We ran RPBE on r2SCAN+rVV10 geometries on the short-circuited HfN(111)/Pca2_1-HfO₂(001)/HfN(111) heterostructure with each electrode terminated by its N plane (NaCl-type HfN strained onto a film of 8 cation planes, sharp-interface monodomain model, polarization relative to the cubic CaF₂-type structure) (remark: the same calculation in HSE06 missed its lab check; the electrode is strained by up to 5.8%; an electrode reconstructed) and found that its n-type SBH (polarization away from the interface) is 2.19 eV, its Φn (P pointing toward the interface) is 2.49 eV, its hole injection barrier at the electrode from which the polarization points away is 2.45 eV and its p-type SBH (polarization into the interface) is 2.15 eV.
When a shorted capacitor of tetragonal (P4mm) PbZr0.5Ti0.5O3 (001) between O-ended IrO2(101) electrodes (11 cation planes thick, ending in (Zr,Ti)O2, ordered alloy, rutile IrO2 strained to fit the film, abrupt single-domain model) is calculated with HSE06 band edges on the r2SCAN+rVV10 line-up (remark: this method missed its lab check; the electrode is strained by up to 5.9%; an electrode reconstructed), the n-type SBH (polarization away from the interface) is 2.28 eV, the Φn (P pointing toward the interface) is 1.13 eV, the hole injection barrier at the electrode from which the polarization points away is 1.25 eV and the p-type SBH (polarization into the interface) is 2.40 eV.
When the short-circuited TiN(111)/Pca2_1-ZrO₂(001)/TiN(111) heterostructure with each electrode terminated by its Ti plane (8 cation planes thick, rock-salt TiN strained to fit the film, abrupt single-domain model, polarization counted from cubic fluorite, with 1/2 O added for each outermost cation at its top interface, polarized away from the top interface) is calculated with PBEsol with a finer k-mesh on r2SCAN+rVV10 geometries (remark: the same calculation in HSE06 missed its lab check; a band edge is near the Fermi level in r2SCAN+rVV10, so carriers may spill into the film; electrons in the film probably pin an interface's barrier), the n-type SBH (polarization away from the interface) is 0.49 eV, the Φn (P pointing toward the interface) is 0.24 eV, the hole injection barrier at the electrode from which the polarization points away is 3.37 eV and the p-type SBH (polarization into the interface) is 3.62 eV.
When a wurtzite-phase Zn₀.₆₇Mg₀.₃₃O (0001) layer between two grounded N-terminated MoN (0001) contacts (t = 8 cation layers, ordered zigzag chains of minority cations, MoN (NiAs type) strained to film, monodomain, abrupt interfaces) is calculated with LDA on r2SCAN+rVV10 geometries (remark: the same calculation in HSE06 missed its lab check; an electrode reconstructed; carriers spilled into the film in r2SCAN+rVV10, so barriers and fields reflect a pinned band edge, not the interface), the n-type SBH (polarization away from the interface) is 1.77 eV, the Φn (P pointing toward the interface) is 1.23 eV, the hole injection barrier at the electrode from which the polarization points away is -0.09 eV and the p-type SBH (polarization into the interface) is 0.45 eV.
We ran LDA on r2SCAN+rVV10 geometries on a short-circuited W(110)/Hf₀.₅Zr₀.₅O₂(001)/W(110) capacitor with a polar Pca2_1 film (8 cation planes thick, ordered alloy, bcc W strained to fit the film, abrupt single-domain model, polarization counted from cubic fluorite, with 1/2 O removed and 1/2 F added for each outermost cation at its top interface, polarized toward the top interface) (remark: the same calculation in HSE06 missed its lab check) and found that its Φn (P pointing toward the interface) is 1.55 eV.
When a short-circuited Mo(110)/Hf₀.₅Zr₀.₅O₂(001)/Mo(110) capacitor with a polar Pca2_1 film (8 cation monolayers, chemically ordered alloy, epitaxially strained bcc Mo, ideal abrupt monodomain, nonpolar reference cubic fluorite, Ta substituted for the electrode metal in the plane next to the film at the top interface, P pointing into the top interface) is calculated with RPBE on r2SCAN+rVV10 geometries (remark: the same calculation in HSE06 missed its lab check), the n-type SBH (polarization away from the interface) is 1.38 eV, the Φn (P pointing toward the interface) is 1.07 eV, the hole injection barrier at the electrode from which the polarization points away is 2.78 eV and the p-type SBH (polarization into the interface) is 3.09 eV.
When the short-circuited RuO₂(100)/Pca2_1-Hf₀.₅Zr₀.₅O₂(001)/RuO₂(100) heterostructure with each electrode terminated by its O plane (8 cation planes thick, ordered alloy, rutile RuO2 strained to fit the film, abrupt single-domain model, polarization counted from cubic fluorite, with 1/2 O added and 1/2 H added for each outermost cation at its top interface, polarized away from the top interface) is calculated with TASK on r2SCAN+rVV10 geometries (remark: the same calculation in HSE06 missed its lab check; sensitive to spin; the film became distorted at an interface), the n-type SBH (polarization away from the interface) is 4.45 eV, the Φn (P pointing toward the interface) is 2.62 eV, the hole injection barrier at the electrode from which the polarization points away is 0.89 eV and the p-type SBH (polarization into the interface) is 2.72 eV.
When a shorted capacitor of polar (Pca21) Hf0.5Zr0.5O2 (001) on Ti-ended TiN(111) and under Ta-ended TaN(111) (8 cation planes thick, ordered alloy, rock-salt TiN and rock-salt TaN strained to fit the film, abrupt single-domain model, polarization counted from cubic fluorite, polarized toward the top interface) is calculated with PBEsol with a finer k-mesh on r2SCAN+rVV10 geometries (remark: the same calculation in HSE06 missed its lab check), the n-type SBH (polarization away from the interface) is 0.83 eV, the Φn (P pointing toward the interface) is 1.56 eV, the hole injection barrier at the electrode from which the polarization points away is 3.22 eV and the p-type SBH (polarization into the interface) is 2.49 eV.